Calculated properties

Q: What does r2SCAN give for cubic Hf-Ir-Cu compound HfIrCu4 (F-43m)?
A: The wavelength (dip in reflectance) is 580 nm and the reflectance (dip in reflectance) is 46 %.